First-principles data

Crystal & Symmetry & Case & Method & Remark & Result \\
\hline
cubic Al$_3$Sc & Pm$\bar{3}$m, #221 & substitutional germanium impurity at the scandium site & optB86b-vdW on r2SCAN geometries & not checked against measurements & solution energy of Ge relative to bulk Ge and bulk Sc 3.15 eV \\
hexagonal AlCTa$_2$ & P6$_3$/mmc, #194 & H bound to the Al vacancy, Al vacancy creation plus H insertion beside 3 Ta, chemical potentials set by H$_2$ gas and pure aluminum & r2SCAN+rVV10 on rescaled r2SCAN geometries & not checked against measurements & E$_{sol}$ (no ZPE) 2.09 eV; dissolution energy with r2SCAN zero-point correction 2.16 eV \\
hydrogenated amorphous silicon nitride (a-SiN:H, 20 at.% H, Si$_{44}$N$_{62}$H$_{26}$ supercell) & - & one Kr atom, site of lowest insertion energy in one supercell, nearest atom of the unperturbed glass 2.15 Å from its center, tightest contact Kr–H 2.34 Å & PBE0-D3(BJ) on r2SCAN+rVV10 geometries & not checked against measurements; the glass is a bond-switching model & dissolution energy (referenced to the free gas, negative if favorable) 0.60 eV \\
hexagonal CMo & P$\bar{6}$m2, #187 & substitutional aluminum impurity at the molybdenum site, chemical potentials bounded by the elemental phases or spontaneous vacancy formation, competing compounds not considered & r2SCAN meta-GGA & not checked against measurements & Al impurity formation energy in the Mo-rich limit, referenced to bulk Al 2.87 eV; Al impurity formation energy in the C-rich limit, referenced to bulk Al 2.45 eV \\
interstitial Ga in amorphous Si$_3$N$_4$ & - & total cell charge 0, mean over cells of the lowest-energy site & r2SCAN+rVV10 on r2SCAN geometries & not checked against measurements; a learned potential made the glass; the guest binds to a flaw of the glass in some cells; charge or spin leaves the guest in some cells & formation energy in the Ga-rich limit (bulk Ga reference) 1.41 eV; solution energy with a gas-phase Ga atom as reference -1.62 eV \\
Ru & P63/mmc & interstitial F, most stable site, F next to 4 Ru, F taken from F2 gas & RPBE on rescaled r2SCAN geometries & not checked against measurements & E$_{sol}$ (no ZPE) 3.61 eV; dissolution energy with r2SCAN zero-point correction 3.68 eV \\
amorphous SiOCN containing 11 atomic percent hydrogen (modeled as Si$_{40}$O$_{40}$N$_{18}$C$_{10}$H$_{14}$) & - & one Ne atom, site of lowest insertion energy in one supercell, nearest atom of the unperturbed glass 2.57 Å from its center, tightest contact Ne–H 2.57 Å & r2SCAN on r2SCAN+rVV10 geometries & not checked against measurements; the glass is a bond-switching model & dissolution energy (referenced to the free gas, negative if favorable) -0.06 eV \\
borophosphosilicate glass with three B and two P to 14 Si (modelled as Si28B6P4O75) & - & one CO2 molecule, at one cell's lowest site, centred 2.8 Å from the nearest atom of the undisturbed glass, closest contact C to O 2.82 Å & r2SCAN on r2SCAN+rVV10 geometries & not checked against measurements; the glass is a bond-switching model & dissolution energy (referenced to the free gas, negative if favorable) -0.17 eV \\
cubic Rh & Fm$\bar{3}$m, #225 & tungsten on a lattice site & optB86b-vdW on r2SCAN geometries & not checked against measurements & W defect formation energy (reference: elemental bulk W) -1.11 eV \\
organosilicate glass (SiCOH) with one methyl group to three Si (modelled as Si30C10O55H30) & - & one Kr atom, at one cell's lowest site, centred 2.65 Å from the nearest atom of the undisturbed glass, closest contact Kr to H 2.87 Å & rev-vdW-DF2 on r2SCAN+rVV10 geometries & not checked against measurements; the glass is a bond-switching model & dissolution energy (referenced to the free gas, negative if favorable) -0.24 eV \\
cubic AlRh & Pm$\bar{3}$m, #221 & Cl bound to the Al vacancy, Cl adjacent to 8 Rh and 6 Al, including the cost of creating the Al vacancy, relative to gas-phase Cl$_2$ and pure aluminum & r2SCAN+rVV10 on rescaled r2SCAN geometries & not checked against measurements & E$_{sol}$ (no ZPE) 4.77 eV; dissolution energy with r2SCAN zero-point correction 4.78 eV \\
carbon-doped oxide (SiCOH) with one CH3 per Si (amorphous Si$_{22}$C$_{22}$O$_{33}$H$_{66}$ model) & - & one HF molecule, at one cell's lowest site, centred 2.32 Å from the nearest atom of the undisturbed glass, closest contacts H to O 1.62 Å and F to H 2.41 Å & r2SCAN+rVV10 & not checked against measurements; the glass is a bond-switching model & dissolution energy (referenced to the free gas, negative if favorable) -0.57 eV; ZPE correction to the solution energy 0.07 eV \\
7 at.% F-doped silica glass (SiOF) modeled as Si$_{36}$F$_8$O$_{68}$ & - & one N2 molecule, site of lowest insertion energy in one supercell, nearest atom of the unperturbed glass 2.98 Å from its center, tightest contact N–F 3.07 Å & PBE0-D3(BJ) on r2SCAN+rVV10 geometries & not checked against measurements; the glass is a bond-switching model & dissolution energy (referenced to the free gas, negative if favorable) -0.24 eV \\
extra Rh atom in organosilicate glass (SiCOH) with one methyl group to each Si & - & q = +2 e, Fermi level in mid-gap, arithmetic mean over the global-minimum sites of the cells & DD-PBE0 on r2SCAN geometries & not checked against measurements; the glass is a bond-switching model & solution energy with a gas-phase Rh atom as reference 1.15 eV \\
organosilicate glass (SiCOH) with 25% of its bridges as Si-CH$_2$-Si (Si$_{32}$C$_{16}$O$_{48}$H$_{32}$ model) & - & one N2 molecule, site of lowest insertion energy in one supercell, nearest atom of the unperturbed glass 3.03 Å from its center, tightest contact N–H 2.81 Å & r2SCAN on r2SCAN+rVV10 geometries & not checked against measurements; the glass is a bond-switching model & dissolution energy (referenced to the free gas, negative if favorable) -0.06 eV \\
an extra Ir atom in amorphous Ti35Al15N50 & - & relaxed from the largest voids, mean over sites & RPBE on r2SCAN geometries & not checked against measurements; a learned potential made the glass & formation energy in the Ir-rich limit (bulk Ir reference) 1.03 eV \\
porous organosilicate glass (SiCOH) with two methyl groups to three Si (modelled as Si27C18O45H54) & - & one Kr atom, at one cell's lowest site, centred 3.15 Å from the nearest atom of the undisturbed glass, closest contact Kr to H 3.21 Å & PBE0-D3(BJ) on r2SCAN+rVV10 geometries & not checked against measurements; the glass is a bond-switching model & dissolution energy (referenced to the free gas, negative if favorable) -0.26 eV \\
cubic Al$_2$Au & Fm$\bar{3}$m, #225 & chlorine interstitial, energetically most favorable site, Cl supplied by HCl precursor, H$_2$ given off & r2SCAN+rVV10 on rescaled r2SCAN geometries & not checked against measurements & E$_{sol}$ (no ZPE) 3.08 eV; dissolution energy with r2SCAN zero-point correction 3.06 eV \\
isolated Mg atom dissolved in compacted a-SiO$_2$ & - & q = +1 e, Fermi level in mid-gap, arithmetic mean over the global-minimum sites of the cells & HSE06 on r2SCAN geometries & not checked against measurements; the glass is a bond-switching model; charge or spin leaves the guest in some cells & solution energy with a gas-phase Mg atom as reference -0.95 eV \\
tetragonal MoSi$_2$ & I4/mmm, #139 & substitutional germanium impurity at the molybdenum site, chemical potentials bounded by the elemental phases or spontaneous vacancy formation, competing compounds not considered & optB86b-vdW on r2SCAN geometries & not checked against measurements; may not be converged with the cell's size & Ge impurity formation energy in the Mo-rich limit, referenced to bulk Ge 5.44 eV; Ge impurity formation energy in the Si-rich limit, referenced to bulk Ge 4.06 eV \\
hydrogenated amorphous silicon carbonitride (SiCN:H) with 21% H (modelled as Si46N32C26H28) & - & one H2O molecule, at one cell's lowest site, centred 2.02 Å from the nearest atom of the undisturbed glass, closest contact H to H 1.67 Å & r2SCAN on r2SCAN+rVV10 geometries & not checked against measurements; the glass is a bond-switching model; bonds of the glass change; for the intact gas, which may also react with the glass & dissolution energy (referenced to the free gas, negative if favorable) -1.04 eV \\
interstitial V in amorphous WN & - & initial guess: largest voids, structure relaxed, mean across sites & r2SCAN meta-GGA & not checked against measurements; a learned potential made the glass & formation energy in the V-rich limit (bulk V reference) -1.13 eV \\
trigonal NNb$_2$ & P$\bar{3}$1m, #162 & substitutional silver impurity at the nitrogen site, lowest-energy inequivalent site & optB86b-vdW on r2SCAN geometries & not checked against measurements & dissolution energy of Ag with bulk Ag and N$_2$ as reference states 8.94 eV \\
one excess Sn atom in hydrogenated a-SiN at 20 at.% H & - & q = +1 e, Fermi level in mid-gap, arithmetic mean over the global-minimum sites of the cells & DD-PBE0 on r2SCAN geometries & not checked against measurements; the glass is a bond-switching model; the guest binds to a flaw of the glass in some cells & solution energy with a gas-phase Sn atom as reference -0.69 eV \\
tetragonal N$_3$Ta$_4$ & I4/mmm, #139 & substitutional aluminum impurity at the tantalum site, ordered alloy, lowest-energy inequivalent site & optB86b-vdW on r2SCAN geometries & not checked against measurements & solution energy of Al relative to bulk Al and bulk Ta 0.85 eV \\
amorphous hydrogenated silicon with 10 at.% hydrogen content (simulated as H$_{12}$Si$_{108}$) & - & one NH3 molecule, most stable site in a single supercell, center 2.58 Å from the nearest unperturbed host atom, shortest guest–host distance d(H–H) = 1.88 Å & rev-vdW-DF2 on r2SCAN+rVV10 geometries & not checked against measurements; a learned potential made the glass; bonds of the glass change & dissolution energy (referenced to the free gas, negative if favorable) -1.15 eV \\
phosphosilicate glass (PSG) with P:Si = 1:8 (Si$_{32}$P$_4$O$_{74}$ model) & - & one Cl2 molecule, site of lowest insertion energy in one supercell, nearest atom of the unperturbed glass 3.14 Å from its center, tightest contact Cl–O 2.94 Å & r2SCAN on r2SCAN+rVV10 geometries & not checked against measurements; the glass is a bond-switching model & dissolution energy (referenced to the free gas, negative if favorable) -0.08 eV \\
interstitial Ru in amorphous Al$_2$SiO$_5$ & - & q = +3 e, Fermi level in mid-gap, arithmetic mean over the global-minimum sites of the cells & r2SCAN+rVV10 on r2SCAN geometries & not checked against measurements; a learned potential made the glass & formation energy in the Ru-rich limit (bulk Ru reference) 5.82 eV; solution energy with a gas-phase Ru atom as reference -0.85 eV \\
NbAl3 & I4/mmm & interstitial O, most stable site, O next to 5 Al and 1 Nb, O taken from H2O with release of H2 & r2SCAN+rVV10 on rescaled r2SCAN geometries & not checked against measurements & E$_{sol}$ (no ZPE) 0.81 eV; dissolution energy with r2SCAN zero-point correction 0.57 eV \\
CoSi2 & Fm-3m & interstitial Sn & optB86b-vdW on r2SCAN geometries & not checked against measurements; it pushes an atom of Si off its site & Sn defect formation energy (reference: elemental bulk Sn) 3.14 eV \\
ZrB2 & P6/mmm & interstitial Ru & PBEsol on r2SCAN geometries & not checked against measurements; may not be converged with the cell's size; it pushes an atom of B off its site & Ru defect formation energy (reference: elemental bulk Ru) 9.03 eV \\
orthorhombic Si$_2$Ti & Cmcm, #63 & H bound to the Ti vacancy, H adjacent to 2 Si and 2 Ti, including the cost of creating the Ti vacancy, relative to gas-phase H$_2$ and pure titanium & PBEsol on rescaled r2SCAN geometries & not checked against measurements & E$_{sol}$ (no ZPE) 3.47 eV; dissolution energy with r2SCAN zero-point correction 3.51 eV \\